Simulation summary

compound; system; functional; remark; free surface segregation energy, bulk Cu interstitial site → Cu fracture surface (negative when surface-bound) [eV]
interfacial C in the Cu(111)/N-TiN(111) coincidence interface (N-terminated TiN); Γ = 1/0.66 atoms/nm², 4:3 interface supercell, twisted by 30°, TiN lattice strained -2.4% and -2.4%; r²SCAN; "not checked against measurements; an idealized interface, with no sites tried inside the TiN"; -0.27